CrCuH<sub>12</sub>N<sub>4</sub>O<sub>4</sub> [C2/c]
functional: r²SCAN+rVV10
effective hole mass parallel to b: 32 m_0
hole effective mass at 2° from the a axis: 36 m_0

CrHgIO<sub>6</sub> [P312]
functional: r²SCAN
hole effective mass in the ab plane: 4.7 m_0
hole mass parallel to the c-axis: 10 m_0

I<sub>6</sub>InK<sub>3</sub>Rb<sub>2</sub> [C2/m]
functional: r²SCAN+rVV10
effective hole mass along a direction tilted 23° from the c axis: 1.9 m_0
hole mass 10° off [101]: 3.5 m_0
effective hole mass parallel to b: 4.2 m_0

AuBr<sub>6</sub>HgNa<sub>2</sub> [P1]
functional: r²SCAN+rVV10
hole mass 2° off [011]: 5.4 m_0
hole mass 18° off [11−1]: 20 m_0